Simulation summary

Task: estimate the detailed balance with unit sticking on r2SCAN+rVV10//rev-vdW-DF2 result for WO$_{2}$ adsorbed on the W(110) surface (remark: the same calculation in rev-vdW-DF2 missed its lab check on binding energies).
Answer: desorption rate constant at 200 °C, log10(k/s⁻¹) -54.9, desorption rate constant at 300 °C, log10(k/s⁻¹) -42.2 and desorption rate constant at 400 °C, log10(k/s⁻¹) -33.3

Q: What does detailed balance with unit sticking on r2SCAN+rVV10//rev-vdW-DF2 give for CH3CHCH2 adsorbed on Al/Rh-terminated RhAl(110) (remark: the same calculation in rev-vdW-DF2 missed its lab check on binding energies)?
A: The desorption rate constant at 200 °C, log10(k/s⁻¹) is 5.1, the desorption rate constant at 300 °C, log10(k/s⁻¹) is 7.2 and the desorption rate constant at 400 °C, log10(k/s⁻¹) is 8.6.

Q: What does detailed balance with unit sticking on rev-vdW-DF2 give for Al(Me-amd)Cl2 adsorbed on Al/Ir-terminated IrAl(110) (Me-amd: N,N'-dimethylacetamidinate) (remark: this method missed its lab check on binding energies)?
A: The desorption rate constant at 200 °C, log10(k/s⁻¹) is -0.7, the desorption rate constant at 300 °C, log10(k/s⁻¹) is 3.1 and the desorption rate constant at 400 °C, log10(k/s⁻¹) is 5.7.

Q: What does detailed balance with unit sticking on optB88-vdW//rev-vdW-DF2 give for CH$_{3}$ adsorbed on the Mo(321) surface (remark: the same calculation in rev-vdW-DF2 missed its lab check on binding energies)?
A: The desorption rate constant at 200 °C, log10(k/s⁻¹) is -12.3, the desorption rate constant at 300 °C, log10(k/s⁻¹) is -7.4 and the desorption rate constant at 400 °C, log10(k/s⁻¹) is -4.0.

Task: estimate the detailed balance with unit sticking on optB88-vdW//rev-vdW-DF2 result for CH$_{3}$CCH on the Al/Ni-terminated (110) surface of NiAl (remark: the same calculation in rev-vdW-DF2 missed its lab check on binding energies).
Answer: desorption rate constant at 200 °C, log10(k/s⁻¹) -2.7, desorption rate constant at 300 °C, log10(k/s⁻¹) 0.8 and desorption rate constant at 400 °C, log10(k/s⁻¹) 3.2

Task: estimate the detailed balance with unit sticking on rev-vdW-DF2 result for CH$_{2}$NH adsorbed at the (011) face of PtSi with Si termination (axis convention b < a < c) (remark: this method missed its lab check on binding energies).
Answer: desorption rate constant at 200 °C, log10(k/s⁻¹) -3.4, desorption rate constant at 300 °C, log10(k/s⁻¹) 0.2 and desorption rate constant at 400 °C, log10(k/s⁻¹) 2.7

Task: estimate the detailed balance with unit sticking on rev-vdW-DF2 result for CH3NCCH2 adsorbed on Al/Sc-terminated Al3Sc(111) (remark: this method missed its lab check on binding energies).
Answer: desorption rate constant at 200 °C, log10(k/s⁻¹) -7.8, desorption rate constant at 300 °C, log10(k/s⁻¹) -3.2 and desorption rate constant at 400 °C, log10(k/s⁻¹) 0.0

Q: What does detailed balance with unit sticking on rev-vdW-DF2 give for CF$_{4}$ adsorbed on the Rh(211) surface (remark: this method missed its lab check on binding energies)?
A: The desorption rate constant at 200 °C, log10(k/s⁻¹) is 13.2, the desorption rate constant at 300 °C, log10(k/s⁻¹) is 13.3 and the desorption rate constant at 400 °C, log10(k/s⁻¹) is 13.3.

Task: estimate the detailed balance with unit sticking on r2SCAN+rVV10//rev-vdW-DF2 result for CH$_{3}$CHNCH$_{3}$ on the Ni/Si-terminated (111) surface of NiSi (remark: the same calculation in rev-vdW-DF2 missed its lab check on binding energies).
Answer: desorption rate constant at 200 °C, log10(k/s⁻¹) -7.3, desorption rate constant at 300 °C, log10(k/s⁻¹) -2.8 and desorption rate constant at 400 °C, log10(k/s⁻¹) 0.3

Task: estimate the detailed balance with unit sticking on rev-vdW-DF2 result for Al(C$_{2}$H$_{5}$)$_{2}$Cl adsorbate on Al-terminated γ-TiAl (110) (remark: this method missed its lab check on binding energies; some starts fell apart, so it may be short-lived).
Answer: desorption rate constant at 200 °C, log10(k/s⁻¹) 3.0, desorption rate constant at 300 °C, log10(k/s⁻¹) 5.7 and desorption rate constant at 400 °C, log10(k/s⁻¹) 7.5

Q: What does detailed balance with unit sticking on rev-vdW-DF2 give for NH3 adsorbed on Si-terminated ZrSi2(021) (axes c < a < b) (remark: this method missed its lab check on binding energies)?
A: The desorption rate constant at 200 °C, log10(k/s⁻¹) is 6.7, the desorption rate constant at 300 °C, log10(k/s⁻¹) is 8.2 and the desorption rate constant at 400 °C, log10(k/s⁻¹) is 9.3.

Q: What does detailed balance with unit sticking on rev-vdW-DF2 give for tetragonal MoSi$_{2}$(112) slab, Si-terminated, with adsorbed atomic Cl (remark: this method missed its lab check on binding energies)?
A: The desorption rate constant at 200 °C, log10(k/s⁻¹) is -25.7, the desorption rate constant at 300 °C, log10(k/s⁻¹) is -18.8 and the desorption rate constant at 400 °C, log10(k/s⁻¹) is -13.9.

Task: estimate the detailed balance with unit sticking on RPBE//rev-vdW-DF2 result for SiCl$_{2}$ adsorbed on the Si-terminated (112) surface of tetragonal WSi$_{2}$ (remark: the same calculation in rev-vdW-DF2 missed its lab check on binding energies).
Answer: desorption rate constant at 200 °C, log10(k/s⁻¹) 2.4, desorption rate constant at 300 °C, log10(k/s⁻¹) 4.9 and desorption rate constant at 400 °C, log10(k/s⁻¹) 6.7

Q: What does detailed balance with unit sticking on optB88-vdW//rev-vdW-DF2 give for Co(iPr-amd)2 adsorbed on Al/Co-terminated CoAl(110) (iPr-amd: N,N'-diisopropylacetamidinate) (remark: the same calculation in rev-vdW-DF2 missed its lab check on binding energies; the program warned about an electronic state)?
A: The desorption rate constant at 200 °C, log10(k/s⁻¹) is -10.2, the desorption rate constant at 300 °C, log10(k/s⁻¹) is -4.7 and the desorption rate constant at 400 °C, log10(k/s⁻¹) is -0.9.

Q: What does detailed balance with unit sticking on rev-vdW-DF2 give for CH$_{3}$CH(CH$_{3}$)CH$_{3}$ adsorbed on the Ru(0001) surface (remark: this method missed its lab check on binding energies)?
A: The desorption rate constant at 200 °C, log10(k/s⁻¹) is 9.8, the desorption rate constant at 300 °C, log10(k/s⁻¹) is 10.7 and the desorption rate constant at 400 °C, log10(k/s⁻¹) is 11.3.

Task: estimate the detailed balance with unit sticking on rev-vdW-DF2 result for CH$_{4}$ adsorbed on the silicon-terminated (021) face of the C49 polymorph of TiSi$_{2}$ (a axis shortest, b axis longest) (remark: this method missed its lab check on binding energies).
Answer: desorption rate constant at 200 °C, log10(k/s⁻¹) 11.5, desorption rate constant at 300 °C, log10(k/s⁻¹) 11.6 and desorption rate constant at 400 °C, log10(k/s⁻¹) 11.6